First-principles data

## Bi5Cu2O12 in C2/m
r²SCAN+U results
O 2p PDOS per atom integrated over occupied states: 5.0
centre of gravity of the occupied O 2p states with respect to the Fermi energy: -2.99 eV

## C17H12BrFN2O2 in P-1
r²SCAN+rVV10 results
C 2p PDOS per atom integrated over occupied states: 2.7
VBM-referenced center of mass of the occupied C 2p partial DOS: -5.33 eV
H 1s PDOS per atom integrated over occupied states: 0.7
VBM-referenced center of mass of the occupied H 1s partial DOS: -6.23 eV
O 2p PDOS per atom integrated over occupied states: 4.6
VBM-referenced center of mass of the occupied O 2p partial DOS: -4.00 eV